3C-SiC, hydrogen on the carbon site (HC), charge state +3, free-carrier scattering neglected / r²SCAN + T-matrix and Boltzmann transport (remark: this method missed its lab check on dopants that give free carriers; the defect's scattering is probably a little low; rough, as an atom is too loosely held to be harmonic) / threshold defect concentration (lowering the lattice thermal conductivity at 300 K by 10%) 2e+18 cm⁻³ / threshold defect concentration (lowering the lattice thermal conductivity at 300 K by 50%) 4e+19 cm⁻³